{"formula": "SiHOC(CF3)(CHC(CF3)(O)) on the (100) surface of rhodium", "xc": "rev-vdW-DF2", "remark": "some starts fell apart, so it may be short-lived", "r(Si–H) within the adsorbate [Å]": 1.51, "max. C-F bond length (adsorbate) [Å]": 1.37}
{"formula": "adsorbed Si3H8 on the mixed Ru/Si-terminated (110) surface of CsCl-type RuSi with a precoverage of 14.4 Si atoms per nm²", "case": "slab area 0.97 × 10⁻¹⁴ cm² per cell", "xc": "rev-vdW-DF2", "r(Si–H) within the adsorbate [Å]": 1.50, "silicon–silicon bond length in the adsorbate [Å]": 2.35}